DFT results

When orthorhombic MgTlInSnS4 [I222] is calculated with rev-vdW-DF2 (remark: doubtful: the cell and its end members may not have kept one structure), the MgTl2SnS4–MgIn2SnS4 mixing energy (I-42m endmembers as reference) is 0.871 meV/atom.